Calculated properties

1. hydroxylated w-ZnO(101̄0), 3.0 OH_t + 3.0 OH_b + 3.0 H₂O per nm², B atom (in BCl2; bonded to 2 Cl, and to 2 O of the surface) of the adsorbed product of the step O-H* + BCl3 → O-BCl2* + HCl, coverage 0.75 per nm²: HSE06 ΔSCF on r2SCAN+rVV10 geometries (remark: not checked against measurements; the product may have lower forms) core-level B 1s binding-energy shift (relative to B bonded to 3 Cl in gaseous BCl3) -2.36 eV
2. Si(111) with a full monolayer of H, one bound to each top Si atom, B atom (bonded to 4 H, and to Si of the surface) of intact adsorbed BH3, coverage 0.87 per nm²: r2SCAN ΔSCF on r2SCAN+rVV10 geometries (remark: not checked against measurements) core-level B 1s binding-energy shift (relative to B bonded to 3 H in gaseous BH3) -4.90 eV, initial-state part of the B 1s shift (relative to B bonded to 3 H in gaseous BH3) -1.28 eV, final-state (screening) part of the B 1s shift (relative to B bonded to 3 H in gaseous BH3) -3.62 eV
3. wurtzite GaN, In(Ga)-B(Ga) associate, charge 0, atom: B with 4 N at 1.62 to 1.69 Å, part of the defect: PBEsol ΔSCF on r2SCAN geometries (remark: such values missed their lab check, which had only other elements) core-level B 1s binding-energy shift (relative to B on Ga's site at charge 0) -0.05 eV
4. HfSiO4 in I41/amd, B on Si's site next to a vacancy of O, charge +1, atom: B with 3 O at 1.38 to 1.39 Å, part of the defect: PBEsol ΔSCF on r2SCAN geometries (remark: such values missed their lab check, which had only other elements) core-level B 1s binding-energy shift (relative to B on Si's site at charge -1) 0.53 eV
5. 4H-SiC, P(C)-B(C) associate, 4H polytype, charge 0, on the C site with 4 Si at 1.89 Å and the C site with 4 Si at 1.88 to 1.90 Å, atom: B with 4 Si at 1.89 to 1.91 Å, part of the defect: HSE06 ΔSCF on r2SCAN geometries (remark: such values missed their lab check, which had only other elements) core-level B 1s binding-energy shift (relative to B on Si's site at charge -1) -3.51 eV
6. TMS-silylated amorphous SiO₂ with 2.1 O-SiMe3 and 2.1 OH per nm², B atom (in BCl2; bonded to 2 Cl, and to C of the surface) of reacted BCl3 (split into CH3BCl2 (with CH3 from the slab, with no bond to the surface) and Cl (on Si)), coverage 0.69 per nm²: HSE06 ΔSCF on r2SCAN+rVV10 geometries (remark: not checked against measurements; one small patch, and a learned potential made the glass; the surface is metastable, as it has a lower form; other products may be lower) core-level B 1s binding-energy shift (relative to B bonded to 3 Cl in gaseous BCl3) -2.51 eV
7. cubic BAs in No. 216, V(B)-Si(As) associate, charge -2, atom: B with 1 Si at 2.02 Å and 3 As at 2.07 to 2.10 Å, 2.0 Å from the defect: HSE06 ΔSCF on r2SCAN geometries (remark: such values missed their lab check, which had only other elements; one k-point can split like atoms by about 0.3 eV) core-level B 1s binding-energy shift (relative to the perfect crystal) -1.19 eV
8. AlN(10-10), with one F on each top Al and one H on each top N, B atom (in BCl2; bonded to 2 Cl, and to F of the surface) of reacted BCl3 (split into BCl2F (with F from the slab, with no bond to the surface) and Cl (on Al)), coverage 1.08 per nm²: HSE06 ΔSCF on r2SCAN+rVV10 geometries (remark: not checked against measurements; other products may be lower) core-level B 1s binding-energy shift (relative to B bonded to 3 Cl in gaseous BCl3) 0.30 eV
9. bare TiN(100), B atom (in BH2; bonded to 2 H, and to N and Ti of the surface) of the adsorbed product of the step BH3 → BH2* + H*, coverage 0.86 per nm²: r2SCAN ΔSCF on r2SCAN+rVV10 geometries (remark: not checked against measurements; the product may have lower forms) core-level B 1s binding-energy shift (relative to B bonded to 3 H in gaseous BH3, after adding the adsorbate-free surface's work function) -6.23 eV, initial-state part of the B 1s shift (relative to B bonded to 3 H in gaseous BH3, after adding the adsorbate-free surface's work function) -0.96 eV, final-state (screening) part of the B 1s shift (relative to B bonded to 3 H in gaseous BH3, after adding the adsorbate-free surface's work function) -5.27 eV
10. clean C54-TiSi₂(001), B atom (bonded to 3 C, and to Si of the surface) of intact adsorbed BMe3, coverage 0.64 per nm²: PBEsol ΔSCF on r2SCAN+rVV10 geometries (remark: not checked against measurements; the thin slab distorts; the surface is metastable, as it has a lower form; a bond of the surface opens) core-level B 1s binding-energy shift (relative to B bonded to 3 C in gaseous BMe3, after adding the adsorbate-free surface's work function) -3.57 eV
11. monoclinic ZrO₂(1̄11) hydroxylated to 4.5 bridged OH groups/nm², B atom (in BCl2; bonded to 2 Cl, and to 2 O of the surface) of the adsorbed product of the step O-H* + BCl3 → O-BCl2* + HCl, coverage 0.75 per nm²: r2SCAN ΔSCF on r2SCAN+rVV10 geometries (remark: not checked against measurements; the product may have lower forms) core-level B 1s binding-energy shift (relative to B bonded to 3 Cl in gaseous BCl3) -3.07 eV, initial-state part of the B 1s shift (relative to B bonded to 3 Cl in gaseous BCl3) -1.83 eV, final-state (screening) part of the B 1s shift (relative to B bonded to 3 Cl in gaseous BCl3) -1.24 eV
12. bare (111)-oriented copper surface, B atom (in B2H5; bonded to 3 H and B, and to 3 Cu of the surface) of the adsorbed product of the step B2H6 → H* + B2H5* (B2H6 dissociates at its B-H bond), coverage 1.14 per nm²: RPBE ΔSCF on r2SCAN+rVV10 geometries (remark: not checked against measurements; the product may have lower forms) core-level B 1s binding-energy shift (relative to B bonded to 4 H and B in gaseous B2H6, after adding the adsorbate-free surface's work function) -2.55 eV